With EAM (force field), we obtain for Ag5 Cu4 (I4/mmm) a C44 of 55.70 GPa, a polycrystalline Poisson's ratio ν (Hill average) of 0.383, a longitudinal sound velocity vl (polycrystalline) of 3.969 km s⁻¹, a speed of sound (shear waves, polycrystal) of 1.728 km s⁻¹ and a Debye temperature from elastic wave velocities of 235.2 K.
With WC, we obtain for Bi substituting for Pb (site 3 of 3) in Pb3HfZr2O9 (P3m1) (1 in 9) (remark: doubtful: it includes the strain energy of another functional's geometry) a substitution energy of 2.03 eV.
With PBEsol, we obtain for Hf1 P1 V2 (Cmcm) a bulk modulus of 189 GPa.
Calculations on a (100) slab of Ag1 Cu1 O1 Te1 (P4/nmm) (slab thickness = 3.8 Å) with r²SCAN yield a mean nearest-neighbour distance of 2.236 Å, a film thickness (nucleus to nucleus) of 3.118 Å and a minimum nearest-neighbour distance of 1.889 Å.
With LAK, we obtain for a neutral missing Pt atom (v_Pt) in Mg1 Pd1 Pt4 Sb1 (P4/mmm) (supercell size: 28 atoms) a mean density of states in a window of roughly ±0.4 eV centred on EF of 0.393 states/eV per atom.
Calculations on a neutral missing Pt atom (Va_Pt) in Ga1 Pt1 V1 (I4mm) (supercell size: 27 atoms, reference: pure elements) with r²SCAN yield a formation energy of 1.96 eV.
With rVV10, we obtain for a (100) slab of Ge2 Ir2 Sr1 (I4/mmm) (slab thickness = 4.2 Å) (remark: doubtful: it includes the strain energy of another functional's geometry) a γ_surf of 1.38 J/m².
Calculations on a (10-10) slab of Cr1 I6 Li1 Rb2 (P-3m1) (slab thickness = 20.5 Å) with HSE06 yield a magnetic moment of 0.30 μB per atom.
With r²SCAN, we obtain for Pt4Cu5Al (P-1) a ΔEf of -0.38 eV atom⁻¹.
Calculations on a neutral missing N atom (v_N) (next to 2 Y and 4 Zr) in N4 Y1 Zr3 (Cmmm) (supercell size: 32 atoms, reference: pure elements) with HSE06 (remark: doubtful: it includes the strain energy of another functional's geometry) yield a formation energy of 3.77 eV.
Calculations on Cd1 Cs2 K2 P2 (R-3m) with SevenNet-0 (machine-learned potential) yield a lowest zone-centre optic mode frequency (negative when imaginary) of 34.45 cm^-1.
Calculations on Pd at the Pt position (Pd_Pt) in Na1 O4 Pt3 (Pm-3n) (1 of 12 replaced) with PBEsol yield a substitution energy of -0.08 eV.